{"compound": "Si", "system": "complex of a substitutional boron impurity and a silicon interstitial, charge 0, spin 1/2, about Cs symmetry, nucleus: Si with 4 Si at 2.33 to 2.36 Å, 3.25 Å from the atom with the most spin", "method": "HSE06 hybrid DFT", "remark": "this charge is never the stable one; the isotropic part lacks core polarization", "isotropic hyperfine constant a(²⁹Si) [MHz]": -77.8, "axial spin-dipolar term b of the ²⁹Si A-tensor (A∥ = a_iso + 2b) [MHz]": -17.7}
{"compound": "4H-SiC", "system": "complex of a carbon interstitial and fluorine at an interstitial site, 4H polytype, charge -2, spin 1/2, about Cs symmetry, nucleus: Si with 4 C at 1.80 to 1.93 Å and 1 F at 1.91 Å, 1.8 Å from the atom with the most spin, mean of 2 alike", "method": "DD-PBE0 on HSE06 geometries", "remark": "the isotropic part lacks core polarization", "isotropic hyperfine constant a(²⁹Si) [MHz]": -30.5, "axial spin-dipolar term b of the ²⁹Si A-tensor (A∥ = a_iso + 2b) [MHz]": -3.63}
{"compound": "beta-Si₃N₄", "system": "antisite silicon on the nitrogen sublattice, charge +2, spin 1/2, on the N site with 3 Si at a mean 1.73 Å, about C1 symmetry, nucleus: Si with 1 N at 1.88 Å and 3 Si at 2.21 to 2.33 Å, part of the defect and with the most spin", "method": "HSE06 hybrid DFT", "remark": "the isotropic part lacks core polarization", "isotropic hyperfine constant a(²⁹Si) [MHz]": 20.2, "axial spin-dipolar term b of the ²⁹Si A-tensor (A∥ = a_iso + 2b) [MHz]": -59.0}
{"compound": "alpha-quartz SiO₂", "system": "complex of carbon replacing oxygen and carbon replacing oxygen, charge -1, spin 1/2, about C1 symmetry, nucleus: Si with 3 O at 1.62 to 1.64 Å and 1 C at 1.80 Å, 1.8 Å from the atom with the most spin", "method": "HSE06 hybrid DFT", "remark": "the isotropic part lacks core polarization", "isotropic hyperfine constant a(²⁹Si) [MHz]": 15.7, "axial spin-dipolar term b of the ²⁹Si A-tensor (A∥ = a_iso + 2b) [MHz]": -2.37}